First-principles data

r²SCAN gives Co on the Ru site at the Σ3 (112)[1-10] symmetric tilt grain boundary of CsCl-type RuAl (solute coverage 2.29 atoms/nm²) (remark: the functionals differ on the solute's moment) a m_Co, magnetic moment of the Co solute of 1.77 μB.
PBEsol predicts that Co at the Σ11 (113)[1-10] symmetric tilt grain boundary in fcc Cu (substituting for Cu, 1.18 solute atoms per nm²) (remark: the solute's site lies off the boundary plane) has a m_Co, magnetic moment of the Co solute of 1.26 μB.
PBEsol predicts that Co-doped Σ5 (210)[001] symmetric tilt grain boundary in fcc Rh (substituted for Rh, areal solute concentration 6.19 atoms/nm²) has a m_Co, magnetic moment of the Co solute of 1.64 μB.
r²SCAN gives Co solute at the (10-13)[1-210] STGB in hcp Ru (substituted for Ru, areal solute concentration 1.5 atoms/nm²) (remark: the functionals differ on the solute's moment) a m_Co, magnetic moment of the Co solute of 1.70 μB.